Calculated properties

## TiHf2N3 (I4/mmm, tetragonal)
r²SCAN+DMFT at 600 K with no U on the anions, paramagnetic, from the conductivity under 0.5 eV results
plasma energy from the DMFT conductivity integrated up to 0.5 eV: 6.62 eV

## GaFe14Mn (Cmmm, orthorhombic)
r²SCAN+DMFT at 600 K with a fixed double counting, paramagnetic, from the conductivity under 0.5 eV results
plasma energy from the DMFT conductivity integrated up to 0.5 eV: 4.88 eV

## ZnTi4N2 (P63/mmc, hexagonal), double counting: following, bands: r2scan, kelvin: 600, wavelength: 5000
r²SCAN+DMFT at 600 K with no U on the anions, paramagnetic, from the conductivity under 0.5 eV results
plasma energy from the DMFT conductivity integrated up to 0.5 eV: 3.67 eV

## Mn23Th6 (Fm-3m, cubic)
r²SCAN+DMFT at 600 K with a fixed double counting, paramagnetic, from the conductivity under 0.5 eV results
plasma energy from the DMFT conductivity integrated up to 0.5 eV: 4.09 eV

## Ti3Sc5N8 (R-3m, rhombohedral)
r²SCAN+DMFT at 600 K with no U on the anions, paramagnetic, from the conductivity under 0.5 eV results
plasma energy from the DMFT conductivity integrated up to 0.5 eV: 5.11 eV

## Zr3TaFe8 (R3m)
r²SCAN+DMFT at 600 K with a fixed double counting, paramagnetic, from the conductivity under 0.5 eV results
plasma energy from the DMFT conductivity integrated up to 0.5 eV: 4.39 eV

## Fe7Mn6 (C2/m, monoclinic), double counting: fixed, bands: r2scan, kelvin: 600, wavelength: 5000
r²SCAN+DMFT at 600 K with a fixed double counting, paramagnetic, from the conductivity under 0.5 eV results
plasma energy from the DMFT conductivity integrated up to 0.5 eV: 4.92 eV

## MgFeCo (Imma), double counting: fixed, bands: r2scan, kelvin: 600, wavelength: 5000
r²SCAN+DMFT at 600 K with a fixed double counting, paramagnetic, from the conductivity under 0.5 eV results
plasma energy from the DMFT conductivity integrated up to 0.5 eV: 4.67 eV